| crystal | space group | system | theory | remark | result |
|---|---|---|---|---|---|
| N_O near the a-Al$_2$O$_3$/a-In$_3$GaZn$_2$O$_8$ interface | - | 2.4 Å into the amorphous In3GaZn2O8 from interface 1, at a site bonded to 2 Ga + 1 Zn | HSE06 | one site in one model; this method missed its lab check | isotropic 17O hyperfine splitting constant of the atom bearing the most spin density, in the +3 charge state -35.7 MHz |
| hydroxylated α-Al2O3(0001), with 15.3 bridging OH per nm² | - | band of the symmetric Si-C stretch of CH3 bonded to Si (one mode per cell) at the reacting site before the step O-SiMe3* + AlMe3 → O-AlMe2* + SiMe4 (earlier: SiMe3(NMe2) binds at O-H and loses NMe2 as HNMe2), 1.4 nm² cell | rev-vdW-DF2 | - | bond length averaged over the stretching bonds 1.894 Å |
| the aqueous cleavage of the Zr-O bond of Zr(OH)3-OZr(OH)3 (a cluster model of ZrO2) by NH2OH (by its O) | - | 3 further explicit waters, etchant at 1 mol/L, a path on which the metal first binds the new group | ωB97M-V/C-PCM//B3LYP-D4 | this method missed its lab check; the change with temperature is unreliable; the metal has fewer neighbors than in many solids, so may react far more easily than its film; the metal may hold too few waters; ωB97M-V's barriers on metals are below measured ones; forms with a further bridge, which can be much lower, were left out | decadic logarithm of the Eyring–Polanyi rate per bond in s⁻¹ at 80 °C with etchant at 1 mol dm⁻³ 3.1 |
| SiH3CH3 adsorbed on Co/Si-terminated CoSi2(110) | - | - | detailed balance with unit sticking on r²SCAN+rVV10//rev-vdW-DF2 | the same calculation in rev-vdW-DF2 missed its lab check on binding energies; some starts fell apart, so it may be short-lived | base-10 logarithm of the desorption rate constant in s⁻¹ at 200 °C 11.2; base-10 logarithm of the desorption rate constant in s⁻¹ at 300 °C 11.7; base-10 logarithm of the desorption rate constant in s⁻¹ at 400 °C 12.0 |
| the aqueous cleavage of the Si-Ge bond of SiH2(OH)-GeH3 (a cluster model of SiGe) by F⁻ with NH4⁺ | - | 3 further explicit waters, etchant at 1 mol/L, its parts already together, associative path | ωB97M-V/SMD//B3LYP-D4 | this method missed its lab check; ωB97M-V's barriers for Ge and SiGe are far above those from measured etch rates | overall free-energy barrier ΔG‡ (25 °C, largest climb from the reactants or any earlier minimum) 37.5 kJ mol⁻¹; log10 of the Eyring rate constant per bond (s⁻¹) at 25 °C and 1 M preassociated etchant 6.2 |
| monoclinic HfO2 | P21/c | Zr on Hf's site next to interstitial O, charge -1, spin 1/2, about C1 symmetry, nucleus: O with 1 O at 2.03 Å and 3 Hf at 2.08 to 2.20 Å, 2.03 Å from the atom with the most spin | r²SCAN on HSE06 geometries | this charge is never the stable one | ¹⁷O quadrupolar coupling constant C$_Q$ -4.06 MHz; spin density integrated over the atom's Voronoi cell 0.381 electrons |
| nickel at the symmetric [1$\bar{1}$0] tilt boundary Σ3 (112) of fcc aluminum | - | interstitial, 5.12 solute atoms per nm² | LAK + Landauer transport | the same calculation in r2SCAN missed its lab check on pure metals' clean boundaries; may not be converged | impurity-induced excess boundary resistance (resistance × area) 0.236 fΩ m²; ASR (area-specific resistance) 0.587 fΩ m²; mean electron reflectivity 44.9 %; Landauer conductance per unit area 0.7646 ×10¹⁵ S/m² |
| bond-breaking step (CH$_3$)$_3$CNH$_2$* → CH$_3$C(CH$_2$)(CH$_3$)NH$_2$* + hydrogen adatom on molybdenum (110) with a preadsorbed C$_6$H$_6$ density of 1.7 nm⁻² | - | 1.75 nm² cell | harmonic transition-state theory on RPBE//rev-vdW-DF2 | may be too fast, as any rise to the separated fragments isn't counted | log₁₀ of the forward rate constant k$_f$ (s⁻¹) at 200 °C 3.4; log₁₀ of the forward rate constant k$_f$ (s⁻¹) at 300 °C 5.0; log₁₀ of the forward rate constant k$_f$ (s⁻¹) at 400 °C 6.1 |
| amorphous Ga$_2$O$_3$ | - | O atom (bonded to 3 Ga at 1.83 to 1.91 Å) (the 4th highest in coupling of 5 such), defect-free, quenched sample 5 | HSE06 on r²SCAN geometries | such values missed their lab check; a learned potential made the glass | ¹⁷O NMR quadrupolar coupling parameter C_Q 5.90 MHz |
| interstitially incorporated O close to where the SiO$_2$ film meets the 4H-SiC(11$\bar{2}$0) substrate | - | 1.0 Å into the amorphous SiO2 from interface 2, bonded to 2 Si at charge +2, bonded to 2 Si at charge -2 | HSE06 | one site in one model; shallow levels aren't counted; includes a wider rearrangement of the stack; its rebonding leaves an atom further out short of a bond; the defect moves or rebonds away from this site; its depth differs with its charge | stable charge state at the VBM of 4H-SiC 2 e; stable charge state at the CBM of 4H-SiC -2 e |
| amorphous In-Zn oxide (In:Zn = 1:3) | - | In atom (bonded to 5 O at 2.05 to 2.32 Å), defect-free, quenched sample 7 | r²SCAN | such values missed their lab check, which had only other elements; a learned potential made the glass | C_Q(¹¹⁵In) -198 MHz; quadrupolar asymmetry parameter η$_Q$ 0.48 |
| hexagonal GaN | - | defect pair of a B-for-Ga substitution and a Fe-for-Ga substitution, charge 0, C1 symmetry, local vibrational mode: the 2nd highest of 7 | RPBE at r²SCAN's lattice | may lie within the host's longitudinal optical band | harmonic frequency ω 751 cm-1 |
| gaseous Sn(MeCp)2⁻ | - | doublet, rearranged, anion of: bis(methylcyclopentadienyl)tin | ωB97X-D3(BJ) | - | minimum interatomic separation between Sn and C 2.491 Å |
| reaction Sc(Me-amd)Cp2* → Sc(Me-amd)(Cp)* + (Cp)* on Al/Sc-terminated Al3Sc(111) | - | Me-amd: N,N'-dimethylacetamidinate | rev-vdW-DF2 | this method missed its lab check; no saddle, as the path falls straight to the products | top of the proposed energy profile, referenced to the adsorbed reactant 0.07 eV; maximum energy along the proposed reaction path, relative to the gas-phase reactant -1.18 eV |
| hydroxylated hexagonal La$_2$O$_3$(0001) (10.0 OH/nm²) | - | surface O atom (bonded to H and 2 La, and to Al of the adsorbate; donating an H bond to O; 0.2 Å above the adsorbate-free surface's top heavy atom) beside the adsorbed product of the step O-H* + AlEt3 → O-AlEt2* + C2H6, coverage 0.83 per nm² | r²SCAN ΔSCF on r²SCAN+rVV10 geometries | its lab check passed, but had no case like this; one of several forms of this termination; the surface is metastable, as it has a lower form; the product may have lower forms; a little less sure, as it converged slowly | E$_B$(O 1s) (adsorbate-free surface E$_{vac}$ = 0, calibrated to one experimental line) 535.08 eV |
| Au | Fm$\bar{3}$m | Sn–vacancy pair moving on the Au sublattice, path: the lowest for long-range travel | r²SCAN | a rival form or path lies close; the same calculation in PBEsol missed its lab check | migration volume ΔV$_m$ = ∂E$_m$/∂P 2.9 Å³; strain derivative of the migration barrier for biaxial strain in the (111) plane (tensile positive), minimum over orientations -23 meV/%; dE_m/dε for in-plane biaxial strain, (111) plane (ε > 0 in tension, max. over orientations) 0 meV/%; lower limit over orientations of the slope of hopping barrier versus tensile strain, uniaxial loading along [100] -41 meV/%; largest (most positive) strain coefficient of the migration energy among orientations, under uniaxial tension along [100] 18 meV/% |
| P42/nmc-phase HfO$_2$ whose cation sites are 6.25% Lu and whose O sites are 1.56% vacant, the vacancies compensating the dopant | - | clamped to the polar phase's (001) plane at -2% biaxial strain, in its own lowest orientation, one quasi-random Hf30Lu2O63 cell | r²SCAN+rVV10 | - | ECN(Lu) 7.7; average bond length l$_{av}$ of Lu 2.268 Å; ECN(Hf) 6.8; average bond length l$_{av}$ of Hf 2.132 Å; ECN(O) 3.5; average bond length l$_{av}$ of O 2.140 Å |
| dissociation of adsorbed SiI$_2$N(CH$_3$)$_2$ to adsorbed SiIN(CH$_3$)$_2$ and I on Sc/Si-terminated ScSi(010) (unit cell with c < a < b) | - | - | harmonic transition-state theory on rev-vdW-DF2 | this method missed its lab check on barriers; the saddle is mainly another motion than the bond's breaking; a reactant or product has no intact minimum | log₁₀ of the forward rate constant k$_f$ (s⁻¹) at 200 °C 11.7; log₁₀ of the forward rate constant k$_f$ (s⁻¹) at 300 °C 11.8; log₁₀ of the forward rate constant k$_f$ (s⁻¹) at 400 °C 11.9 |
| Zn$_{0.67}$Mg$_{0.33}$O in the NaCl (B1) structure with 4.17% lanthanum on the metal sites and compensating metal vacancies on 2.08% of them | - | stress-free, one quasi-random Zn29Mg16La2O48 cell | r²SCAN+rVV10 | not checked against measurements | a 4.291 Å |
| β-Si$_3$N$_4$ | - | Rh-for-Si substitution, charge -2, spin 3/2, about Cs symmetry, nucleus: Rh with 4 N at 2.00 to 2.07 Å, part of the defect and with the most spin | r²SCAN on HSE06 geometries | transition-metal guests' couplings missed their lab check; the orbital term is left out, and may be large | isotropic hyperfine constant a$_{iso}$ of rhodium-103 46.9 MHz; anisotropic ¹⁰³Rh hyperfine constant b (A∥ = a + 2b) -3.98 MHz |
| amorphous Ga-Zn oxide (Ga:Zn = 5:1) | - | interstitial H (charge 0; as H on metal; nearest metals Ga at 2.0 Å, Ga at 2.1 Å, Ga at 2.3 Å, Ga at 2.5 Å and Ga at 3.0 Å) | HSE06 | not checked against measurements; a learned potential made the glass | ΔE vs. mean of neighbouring charge states (positive if this form is never stable, hydride at -1 only) 2.31 eV |
| adsorbate-free cubic-phase TaN(100) with structural distortion | - | C atom (bonded to O and Co; one of 2 alike) of intact adsorbed dicobalt hexacarbonyl tert-butylacetylene, coverage 0.65 per nm² | r²SCAN on r²SCAN+rVV10 geometries | the thin slab distorts; the surface is metastable, as it has a lower form; a lower magnetic state wasn't used; partly dissociated, with a bond stretched by over 18% | initial-state Bader charge of C (no core hole) 0.97 e; net Bader charge of the core-ionized carbon atom, core-hole charge included 0.32 e; adsorbate Bader electron gain in the core-hole state (overstates charge transfer) 0.84 |
| amorphous In-Zn oxide (In:Zn = 5:1) | - | O atom (bonded to 4 In; 2.22 Å from the defect) at interstitial H (charge -1; as H on metal; nearest metals In at 1.8 Å, In at 1.9 Å, In at 2.1 Å, Zn at 3.1 Å and In at 3.4 Å) | r²SCAN | such values missed their lab check; a learned potential made the glass; the structure isn't a minimum in HSE06; usually not the lowest form at this charge | ¹⁷O NMR quadrupolar coupling parameter C_Q -2.39 MHz; quadrupolar asymmetry parameter η$_Q$ 0.26 |
| SiH$_3$N(CH$_3$)$_2$* on Si-terminated tetragonal MoSi$_2$(112) with Br* preadsorbed at 6.5 nm⁻² | - | 1.24 nm² cell | optB88-vdW//rev-vdW-DF2 | the same calculation in rev-vdW-DF2 missed its lab check on clean surfaces; the surface itself rearranges; the layer rearranges into a higher form than its reference, and a lower one may exist; the layer has a lower arrangement that the search missed | E$_{ads}$ (negative if bound) -0.53 eV; change in E$_{ads}$ with respect to the pristine surface (positive = less strongly bound) 0.78 eV |